Calculated properties

With DD-r2SCANH with spin-orbit coupling, we obtain for La2MgSiO6 in R-3, rhombohedral an excess of the least direct gap over the band gap by DD-r2SCANH of 0.16 eV.
Calculations on Be2Al in Fd-3m (spin-orbit: if heavy) with r2SCAN yield a logarithmic mean energy of the phonons that couple of 37.7 meV, a London penetration depth without defects in r2SCAN, with any correction for spin-orbit coupling of 30 nm, a coherence length without defects in r2SCAN, with any correction for spin-orbit coupling of 125 nm, a spread of the superconducting gap over the Fermi surface in r2SCAN, with any correction for spin-orbit coupling of 13 % and a product of λ and the phonons' mean square energy in r2SCAN, with any correction for spin-orbit coupling of 1221 meV².
With HSE06, we obtain for Sr5Ti2N6 in C2/c a lattice thermal conductivity along a at 300 K by the Boltzmann equation in HSE06 of 1.95 W/(m K), a lattice thermal conductivity along b at 300 K by the Boltzmann equation in HSE06 of 1.78 W/(m K), a lattice thermal conductivity along c at 300 K by the Boltzmann equation in HSE06 of 1.48 W/(m K), a free path beyond which half of the heat is carried at 300 K by the Boltzmann equation in HSE06 of 9.4 nm, a mean lattice thermal conductivity with one isotope of each element at 300 K by the Boltzmann equation in HSE06 of 1.74 W/(m K) and a share of the heat-carrying phonons' scattering that is by four-phonon collisions at 300 K by the Boltzmann equation in HSE06 of 9.4 %.
Calculations on Hf2BeB (001) in Amm2, orthorhombic with r2SCAN yield a surface energy of 1.79 J/m².
Calculations on TiP2O7 in Pc, monoclinic with at 0 K, r2SCAN+rVV10 yield a largest clamped Pockels coefficient r of 23.54 pm/V, a largest clamped n³r of 130.6 pm/V and a clamped n³r over the permittivity along the field in the best direction of 18.44 pm/V.
With DD-r2SCANH with spin-orbit coupling, we obtain for Li5TaO5 in C2/m, monoclinic a calculated band gap of 6.86 eV.
With MPB, on r2SCAN with the gap of HSE06, we obtain for Ge2W2Mo3N4Te6S2 in P3, trigonal a least pitch of two waveguides at 1550 nm of 938 nm.
Calculations on ScAlBr4Cl2 (111) in C2, monoclinic with r2SCAN+rVV10 yield a surface energy of 0.22 J/m².
With r2SCAN, we obtain for LaAcSb2 in R-3m a volume of 37.4 Å³ per atom.
Calculations on La2PbSe in P4/mmm, tetragonal with r2SCAN+rVV10 yield an energy of formation of -1.53 eV per atom.
Calculations on La3BiO7 in Cmcm, orthorhombic with HSE06 yield a calculated band gap of 2.93 eV.
Calculations on SnSb2 in P4/nmm, tetragonal with r2SCAN+rVV10 yield a mean ε2 of the transitions between bands from 800 to 2500 nm of 62.5, a mean absorption of a small sphere in water from 700 to 1350 nm of 1.3 μm² per μm³ and a mean absorption of a small sphere in water from 400 to 700 nm of 4.5 μm² per μm³.
Calculations on Y3Mg2In11Sn2N18 in P3, trigonal with r2SCAN yield an energy of formation of -0.45 eV per atom.
With r2SCAN+rVV10, we obtain for CuZnAuI4 in I-4, tetragonal an energy of formation of -0.29 eV per atom.
Calculations on InMoO3 in R3c, rhombohedral with r2SCAN+U yield a density of 6.89 g/cm³ and an energy above competing phases of 38 meV/atom.
Calculations on TiPd5Hg2 in P4/mmm with Eliashberg theory (on r2SCAN's linear response, with PBEsol's spin-orbit correction) yield a Sommerfeld coefficient γ in r2SCAN, with any correction for spin-orbit coupling of 3.36 mJ/(mol K²), a superconducting temperature by anisotropic Eliashberg theory in r2SCAN, with any correction for spin-orbit coupling of 0.0 K, an electron-phonon coupling λ in r2SCAN, with any correction for spin-orbit coupling of 0.09, a superconducting temperature by isotropic Eliashberg theory in r2SCAN, with any correction for spin-orbit coupling of 0.0 K, a product of λ and the phonons' mean square energy of 22 meV² and a logarithmic mean energy of the phonons that couple in r2SCAN, with any correction for spin-orbit coupling of 12.7 meV.